Mg3Co8Ni12B6 (Fm-3m) / DFT (PBEsol) (remark: the magnetic order is undecided) / total magnetic moment per atom: 0.3 μB/atom
Zr$_{2}$VCo$_{3}$ (R$\bar{3}$m, #166) / r2SCAN meta-GGA (remark: the magnetic order is undecided) / total magnetic moment per atom: 0.0 μB/atom